Calculated properties

* Ga3AlIn2N6 (space group P31m): mBJ orientationally averaged effective hole mass (harmonic average) 0.594 mₑ
* Mg6ZnO7 (space group R-3m): DFT (PBE) orientationally averaged effective hole mass (harmonic average) 1.508 mₑ
* ordered RbSrCl1.5I1.5 (space group Pmmm): DFT (PBE) orientationally averaged effective hole mass (harmonic average) 2.105 mₑ
* CuInGeS4 (space group I-4), (001) plane strained biaxially by +2.4%: DFT (PBEsol) (remark: doubtful) orientationally averaged effective hole mass (harmonic average) 1.212 mₑ